At the r²SCAN level, an O atom (bonded to 4 Zn; 3.58 Å from the defect) at an O vacancy (charge +2; the missing O was bonded to 1 In and 2 Zn; nearest metals Zn at 1.9 Å, Zn at 2.2 Å, Zn at 2.6 Å, In at 3.0 Å and In at 3.4 Å) in amorphous multicomponent oxide with In, Ga and Zn cations in a mole ratio of 1:1:4 (remark: such values missed their lab check; a learned potential made the glass) shows a quadrupole coupling C_Q of ¹⁷O of -1.46 MHz and a field-gradient asymmetry η of 0.50.
According to r²SCAN, zinc- and silicon-codoped wurtzite AlN, with 16.7% and 16.7% of cation sites occupied, respectively ((0001) film at -2% biaxial strain, one quasi-random Al32Zn8Si8N48 cell, uniform polarization reversal through the layered hexagonal structure) (remark: the same calculation in r2SCAN+rVV10 missed its lab check; real films switch at far lower fields) has an intrinsic coercive field from the path's steepest slope (forward) of 54.6 MV/cm and an intrinsic coercive field from the path's steepest slope (backward) of 56.3 MV/cm.
According to ωB97M-V/C-PCM//B3LYP-D4, the aqueous cleavage of the Zr-O bond of Zr(OH)3-OZr(OH)3 (a cluster model of ZrO2) by F⁻ (1 further explicit water, etchant at 1 mol/L, a path on which the metal first binds the new group) (remark: this method missed its lab check; includes the metal's uptake of water; the metal may hold too few waters; with so few waters the separated reactants lie too high, so the etchant seems too reactive; forms with a further bridge, which can be much lower, were left out) has a Gibbs energy of the reactant complex relative to the separated reactants (25 °C) of -49.5 kJ/mol, a Gibbs energy of the first transition state relative to the separated reactants (Zr-F forms, 25 °C) of -44.1 kJ/mol, a Gibbs energy of the first intermediate relative to the separated reactants (with the bond whole and a new group other than water on the metal, 25 °C) of -133.0 kJ/mol, a Gibbs energy of the second transition state relative to the separated reactants (H transfer, 25 °C) of -66.0 kJ/mol, a Gibbs energy of the second intermediate relative to the separated reactants (with the bond whole and a new group other than water on the metal, 25 °C) of -124.0 kJ/mol and a Gibbs energy of the third transition state relative to the separated reactants (Zr-O breaks, 25 °C) of -58.2 kJ/mol.
According to rev-vdW-DF2, the reaction CHCHC* → CHC* + CH* on Mo/Si-terminated tetragonal MoSi2(110) (remark: not checked against measurements) has a reaction energy (each species adsorbed separately) of 0.25 eV.